DFT results

Al4 Cu1 (C2/m) by r²SCAN -> formation energy -0.04 eV/atom
Ir1 P1 Si1 (Pmn2$_1$) by GGA-PBEsol -> formation energy -0.65 eV/atom
Ba2 Bi1 N6 Sc1 (P4/mmm), 2 + 2 superlattice by r²SCAN+SOC -> formation energy 0.42 eV/atom
As5 P5 Sb2 (Pm), 1 + 1 superlattice by PET-OMAD-S (machine-learned potential) -> formation energy 0.06 eV/atom
Cu1 Ga1 N1 Sr1 (P4/nmm) by PBEsol+D3(BJ)-ATM -> formation energy -0.50 eV/atom
B3 C2 Gd2 (Cmmm) by GGA-PBEsol -> formation energy -0.53 eV/atom
Ba1 O3 Ta1 (Pm$\bar{3}$m) by r²SCAN -> formation energy -3.18 eV/atom
Hf2Zr2RuRh3 (Cm), 2 + 2 superlattice by PET-OMat-S (machine-learned potential) -> formation energy -0.80 eV/atom
Co1 Fe1 Ni3 (R3m) by SevenNet-l3i5 (machine-learned potential) -> formation energy 0.01 eV/atom
As1 Bi1 Ga1 In1 (Pmm2), 1 + 1 superlattice by GGA-PBEsol -> formation energy -0.04 eV/atom
CoB (Pnma) by PET-OMat-S (machine-learned potential) -> formation energy -0.38 eV/atom
Ag1 Mo1 Nb1 Ru4 Ti1 (P4/mmm), 1 + 1 superlattice by GGA-PBEsol -> formation energy -0.08 eV/atom
Ga1 Hg1 In1 S4 (I$\bar{4}$), 1 + 1 superlattice by PET-OMat-S (machine-learned potential) -> formation energy -0.50 eV/atom
As1 Mg1 P1 (C222), 2 + 2 superlattice by HSE -> formation energy -0.42 eV/atom
Li2 Nb1 O4 Ta1 (P$\bar{3}$m1), 2 + 2 superlattice by r²SCAN -> formation energy -2.65 eV/atom
Ag1 Cu1 Nb10 (Cmmm), 2 + 2 superlattice by PET-MAD-S 1.6 (machine-learned potential) -> formation energy 0.11 eV/atom